Task: estimate the r2SCAN+U result for O₄ScV₂ (I4₁/amd).
Answer: largest spin moment within a sphere 1.85 μB, mean spin splitting in the top 1 eV of filled states 0.103 eV, mean spin splitting in the bottom 1 eV of empty states 0.22 eV, largest spin polarisation of a current 96 % and best other order less best altermagnet 11 meV per magnetic atom

Q: What does r2SCAN+rVV10 give for CsZnNpS3 (Cmcm)?
A: The electron mass (along a) is 0.22 m_e, the electron mass (along c) is 1.6 m_e and the electron mass (along b) is 1.8 m_e.

Task: estimate the r2SCAN+rVV10 result for Na₃Te₆Ti₂V (C2/m).
Answer: mean Bader charge (Na) 0.84 e, mean Bader charge (Ti) 1.50 e, mean Bader charge (V) 1.13 e and mean Bader charge (Te) -1.11 e

Task: estimate the r2SCAN+U result for K4LaNp3O12 (C2/m).
Answer: net magnetic moment 0.0 μB per atom

Q: What does r2SCAN give for Li₅NpSe₅ (C2/m)?
A: The mean electron effective mass is 1.80 electron masses.

Q: What does r2SCAN give for Mg₅Rh₆Zn (Immm)?
A: The interband ε2 (3 eV) is 9.7 and the interband ε2 (5 eV) is 6.0.

Q: What does r2SCAN give for MgCo2B2 (Fddd)?
A: The width of hyperbolic range is 0.20 eV and the mean interband ε2 from 800 to 2500 nm is 29.

Q: What does r2SCAN give for Ge₂LaPdSr (C2/m)?
A: The mean interband ε2 from 800 to 2500 nm is 18.

Q: What does r2SCAN give for LaO₁₄P₅ (P2₁/c)?
A: The mean Bader basin volume (La) is 18.1 Å³, the mean Bader basin volume (P) is 2.9 Å³ and the mean Bader basin volume (O) is 16.4 Å³.

Task: estimate the r2SCAN result for BaNi₅ (P6/mmm).
Answer: permittivity at 633 nm (ε1) -5.5 and permittivity at 633 nm (ε2) 19

Task: estimate the r2SCAN+U result for Li₂Mn₃O₈Rh (C2/m).
Answer: other spins edge below the valence band top 0.68 eV and other spins edge above the conduction band bottom 0.83 eV

Q: What does r2SCAN+U give for CeCo₂Cs₂O₆ (R-3m)?
A: The electron mass (in the ab plane) is 17 m_e.